Simulation summary

reaction Ti(CH3CH(CH3)O)* → Ti(CH3CH(CH2)O)* + H* on Si/Ti-terminated C54-TiSi2(131) (axes a < b < c) by harmonic transition-state theory on optB88-vdW//rev-vdW-DF2 (remark: the same calculation in rev-vdW-DF2 missed its lab check on barriers; the barrier may be too low, as DFT didn't follow the whole path) → log10 of the forward rate constant in s⁻¹ at 200 °C 7.1, log10 of the forward rate constant in s⁻¹ at 300 °C 8.0, log10 of the forward rate constant in s⁻¹ at 400 °C 8.7, log10 of the reverse rate constant in s⁻¹ at 300 °C, per site at unit coverages 10.1
pristine Ag(111), ordered monolayer of the carboxylic acid C12H22O2 (R-COOH → RCOO* + ½ H2, R = undec-10-enyl), 4.63 molecules per nm², 1 per cell by BEEF-vdW on rev-vdW-DF2 geometries (remark: this kind of calculation missed its lab check; such changes were mostly too negative) → work function shift ΔΦ on coating 0.09 eV
bare Ir(111), ordered monolayer of the sulfonic acid C8H18O3S (R-SO3H → RSO3* + ½ H2, R = octyl), 4.49 molecules per nm², 2 per cell by rev-vdW-DF2 (remark: this kind of calculation missed its lab check; such tilts were far too large) → average tilt of the tails away from the perpendicular to the surface 37.5 °
gallium antimonide GaSb, Si atom occupying a Sb lattice site adjacent to a Te atom occupying a Sb lattice site (Si_Sb–Te_Sb), charge 0, Cs symmetry, local vibrational mode: the 2nd highest of 3 by HSE06 at r2SCAN's lattice → harmonic vibrational frequency (64-site supercell, single k-point) 369 cm⁻¹
an extra In atom in amorphous Zr2Al2O7, mean over cells' lowest sites by HSE06 on r2SCAN geometries (remark: not checked against measurements; a learned potential made the glass) → (+1/+3) level relative to the valence band maximum 3.35 eV
A-type La2O3, Al atom occupying a La lattice site adjacent to a Ge atom occupying a La lattice site (Al_La–Ge_La), charge -3, atom: O with 1 Al at 1.80 Å and 3 La at 2.51 to 2.62 Å, 1.8 Å from the defect by r2SCAN meta-GGA → ground-state Bader charge of O -1.54 e, change in O Bader charge relative to the perfect crystal -0.17 e
the aqueous cleavage of the B-O bond of B(OH)F-OSi(OH)3 (a cluster model of borosilicate glass) by HO2⁻ (keeping its O-O bond), 3 further explicit waters, etchant at 1 mol/L, associative path by ωB97M-V/SMD//B3LYP-D4 (remark: this method missed its lab check) → effective activation Gibbs energy at 25 °C (maximum rise above the lowest preceding minimum, reactants included) 80.9 kJ/mol, log10(k_Eyring/s⁻¹) per bond at 25 °C with 1 mol/L etchant -1.4
beta-Ga2O3 (C2/m, #12), S atom occupying an O lattice site (S_O), charge +1, spin 1/2, on the O site with 3 Ga at a mean 1.91 Å, about C1 symmetry, nucleus: Ga with 3 O at 1.80 to 1.83 Å and 1 S at 2.22 Å, 2.22 Å from the atom with the most spin by DD-PBE0 on HSE06 geometries (remark: this charge is never the stable one; the isotropic part lacks core polarization) → A_iso(⁶⁹Ga) -42.1 MHz, Ga-69 dipolar hyperfine constant A_dip (A∥ = A_iso + 2A_dip) -1.44 MHz
ZnF2 (bulk) (P42/mnm), etch reaction ZnF2(s) + N2H4(g) → ZnF2(N2H4)(g) by r2SCAN+rVV10 → energy of the overall reaction per atom removed 1.74 eV
Aurivillius-phase SrBi2Ta2O9 (Cmc21), Al on Ta's site, with the pure elements as reservoirs by HSE06 hybrid DFT (remark: a hybrid suits this metal reservoir poorly; not checked against measurements) → defect formation enthalpy with the Fermi energy at midgap 3.22 eV, ground-state defect charge for EF − EV = Eg/2 -2 e, defect formation energy ΔHD,q (q = -2, EF = EV) 6.98 eV
gaseous NCl3, name: nitrogen trichloride by binary-encounter-Bethe (BEB) theory on G0W0 levels//ωB97X-D3(BJ) (remark: not checked against measurements) → electron-impact total ionization cross section (TICS) at 12 eV 0.162 Å², electron-impact total ionization cross section (TICS) at 15 eV 1.51 Å², electron-impact total ionization cross section (TICS) at 20 eV 4.20 Å², electron-impact total ionization cross section (TICS) at 30 eV 8.00 Å², electron-impact total ionization cross section (TICS) at 50 eV 11.2 Å², electron-impact total ionization cross section (TICS) at 70 eV 11.8 Å²
Si0.75Ge0.25(001) slab with 2×1 reconstruction and H passivation of the remaining surface sites, band of the symmetric Si-H stretch of SiH3 bonded to Si (2 modes per cell) at the reacting site after the step Si2H6(g) → SiH3* + SiH3* (at the two atoms of one dimer (bare Si and bare Si)), 2.4 nm² cell by rev-vdW-DF2 (remark: not checked against measurements; the product may have lower forms) → surface-normal component of the infrared intensity per cell 35 km/mol
gallium aluminum antimonide GaAlSb2 (P-4m2, #115), interstitial Pt (Pt_i), an ordered alloy, in the growth that favours it most, with chemical potentials relative to the elements of -1.91 eV for Pt by r2SCAN+rVV10 with HSE06 band edges (remark: a lower state may be missing; the defect may not keep this charge in a larger cell; not checked against measurements) → defect formation energy ΔHD,q (q = +3, EF = EV) 3.53 eV, defect formation energy ΔHD,q (q = +2, EF = EV) 3.13 eV
hafnium oxide HfO2 (Pca21, #29), N atom occupying an O lattice site adjacent to a N atom occupying an O lattice site (N_O–N_O), charge -1, spin 1/2, on the O site with 3 Hf at a mean 2.10 Å and the O site with 4 Hf at a mean 2.18 Å, about C1 symmetry, nucleus: Hf with 6 O at 2.04 to 2.27 Å and 1 N at 2.17 Å, 2.17 Å from the atom with the most spin by r2SCAN on HSE06 geometries (remark: this charge is never the stable one; the electron may be partly the host's own; the isotropic part lacks core polarization) → isotropic hyperfine coupling constant of ¹⁷⁷Hf -25.2 MHz, dipolar ¹⁷⁷Hf hyperfine coupling constant T (A∥ = a_iso + 2T) -0.48 MHz
4H-SiC, O atom occupying a C lattice site adjacent to a Sc atom occupying a Si lattice site (O_C–Sc_Si), on the hexagonal site of C and the quasi-cubic site of Si, net spin 0 μB at charge +1 and 1 μB at charge 0 by HSE06 hybrid DFT (remark: such values missed their lab check) → ΔE_rel at q = +1, initial geometry q = 0 1.10 eV, Huang–Rhys S of the final charge state +1 after a vertical transition at the geometry of charge state 0 24, effective phonon frequency ħΩ for charge state +1 in the +1/0 configuration coordinate diagram 44 meV, effective phonon frequency ħΩ for charge state 0 in the +1/0 configuration coordinate diagram 38 meV, emission FWHM at 0 K for hole capture in charge state 0 0.43 eV
In-Zn-O in the amorphous phase (In:Zn at. ratio 5:1), O atom (neighbours Zn at 2.05 Å (which has 4 O), In at 2.09 Å (6 O), In at 2.09 Å (6 O), In at 2.19 Å (6 O)), defect-free, quenched sample 2, 1 eV broadening, energy scale calibrated to ZnO's measured peak by LAK with a full core hole on r2SCAN geometries (remark: not checked against measurements; a learned potential made the glass) → oxygen K-edge photoabsorption cross section at peak 1 of 3 0.94 Mb, maximum cross-section σ_max of O K-edge absorption peak 2 of 3 0.60 Mb, photoabsorption cross-section σ at the 3rd of 3 O K-edge peaks 0.59 Mb